Computed values

Hf3Al3C5 [P6_3/mmc], Co_i center | r2SCAN | volume that one added Co atom takes up: 7.3 Å³
Sr5Ge3(213) slab [I4/mcm] | r2SCAN+rVV10 | surface energy: 0.76 J/m2